DFT results

Q: What does GGA-PBEsol give for the (110) surface plane of tetragonal Cu3Co (P4/mmm, No. 123) (7.0 Å slab)?
A: The density of states within about 0.2 eV of the Fermi level is 0.713 states/eV per atom, the spin polarisation near the Fermi level is -61.53 % and the largest spin moment on one atom is 1.780 μB.

Q: What does GGA-PBE give for the (101) surface of CoSn2 (I4/mcm) (10.2 Å film)?
A: The density of states within about 0.2 eV of the Fermi level is 0.748 states/eV per atom.

Q: What does GGA-PBEsol give for the (0001) surface plane of hexagonal AuLi2P (P63/mmc, No. 194) (11.7 Å slab)?
A: The density of states within about 0.2 eV of the Fermi level is 0.081 states/eV per atom.

Q: What does optB86b-vdW give for the (010) surface plane of orthorhombic NiFe3 (Cmmm, No. 65) (7.8 Å slab)?
A: The density of states within about 0.2 eV of the Fermi level is 1.006 states/eV per atom, the spin polarisation near the Fermi level is -35.74 % and the largest spin moment on one atom is 2.733 μB.

Q: What does rev-vdW-DF2 give for a two-dimensional (2D) nanosheet of tetragonal Fe2AsCl (P4mm, No. 99) (1 layer thick)?
A: The density of states within about 0.2 eV of the Fermi level is 0.470 states/eV per atom, the spin polarisation near the Fermi level is 38.77 % and the largest spin moment on one atom is 2.305 μB.

Q: What does WC give for the (11-20) surface plane of rhombohedral Al2AgNi (R-3m, No. 166) (7.0 Å slab)?
A: The density of states within about 0.2 eV of the Fermi level is 0.613 states/eV per atom.

Task: estimate the GGA-PBEsol result for the (100) surface plane of rutile VO2 (11.3 Å slab).
Answer: density of states within about 0.2 eV of the Fermi level 0.472 states/eV per atom, spin polarisation near the Fermi level 79.62 % and largest spin moment on one atom 0.975 μB

Task: estimate the GGA-PBE result for a two-dimensional (2D) nanosheet of hexagonal HfSTe (P63mc, No. 186) (4-layer) (remark: doubtful).
Answer: density of states within about 0.2 eV of the Fermi level 0.297 states/eV per atom

Q: What does GGA-PBE give for the (010) surface plane of orthorhombic ordered NiGe0.5Si0.5 (Pmc21, No. 26) (17.3 Å slab)?
A: The density of states within about 0.2 eV of the Fermi level is 0.442 states/eV per atom.

Q: What does r²SCAN give for the (010) surface plane of monoclinic ZnNa6Ge2 (C2/m, No. 12) (7.8 Å slab)?
A: The density of states within about 0.2 eV of the Fermi level is 0.342 states/eV per atom.

Q: What does GGA-PBEsol give for trigonal Fe2Mn (P-3m1, No. 164)?
A: The density of states within about 0.2 eV of the Fermi level is 1.285 states/eV per atom, the mean Fermi velocity is 2.660 10⁵ m/s, the spin polarisation near the Fermi level is 53.37 % and the largest spin moment on one atom is 2.065 μB.

Q: What does GGA-PBE give for the (11-20) surface plane of hexagonal MoP (P-6m2, No. 187) (8.1 Å slab)?
A: The density of states within about 0.2 eV of the Fermi level is 0.948 states/eV per atom.

Task: estimate the revPBE result for the (010) surface plane of orthorhombic Sn8AuPd (C222, No. 21) (17.3 Å slab) (remark: doubtful).
Answer: density of states within about 0.2 eV of the Fermi level 0.454 states/eV per atom

Q: What does PBE+D3(BJ) give for the (010) surface of LiAuAsCl (Pmmn) (11.9 Å film)?
A: The density of states within about 0.2 eV of the Fermi level is 0.231 states/eV per atom.

Q: What does LDA (VWN) give for the (110) surface plane of orthorhombic Al2NiPt (Pmmm, No. 47) (4.2 Å slab) (remark: doubtful)?
A: The density of states within about 0.2 eV of the Fermi level is 0.599 states/eV per atom.

Q: What does GGA-PBE give for the (11-20) surface of TiMoCS (P-6m2) (4.8 Å film)?
A: The density of states within about 0.2 eV of the Fermi level is 0.784 states/eV per atom.

Q: What does GGA-PBE give for the (11-20) surface plane of hcp Tl (10.3 Å slab) (remark: doubtful)?
A: The density of states within about 0.2 eV of the Fermi level is 0.545 states/eV per atom.

Q: What does LDA give for the (100) surface of ZrGa3 (I4/mmm) (7.8 Å film)?
A: The density of states within about 0.2 eV of the Fermi level is 0.629 states/eV per atom.

Task: estimate the r²SCAN result for the (111) surface plane of antifluorite Be2B (Fm-3m, No. 225) (10.6 Å slab).
Answer: density of states within about 0.2 eV of the Fermi level 0.293 states/eV per atom

Q: What does GGA-PBEsol give for the (001) surface plane of AuCd-type PtMo (19.7 Å slab)?
A: The density of states within about 0.2 eV of the Fermi level is 0.817 states/eV per atom.

Task: estimate the GGA-PBEsol result for the (100) surface plane of monoclinic Cu2Pt (C2/m, No. 12) (4.0 Å slab) (remark: doubtful).
Answer: density of states within about 0.2 eV of the Fermi level 0.694 states/eV per atom

Q: What does GGA-PBE give for orthorhombic TiVO4 (Cmmm, No. 65)?
A: The density of states within about 0.2 eV of the Fermi level is 0.459 states/eV per atom, the spin polarisation near the Fermi level is 99.82 % and the largest spin moment on one atom is 1.062 μB.

Task: estimate the optB86b-vdW result for the (010) surface plane of orthorhombic MoHf (Cmmm, No. 65) (14.7 Å slab).
Answer: density of states within about 0.2 eV of the Fermi level 1.072 states/eV per atom

Task: estimate the r²SCAN result for the (100) surface plane of orthorhombic Ni2Si (10.0 Å slab).
Answer: density of states within about 0.2 eV of the Fermi level 0.459 states/eV per atom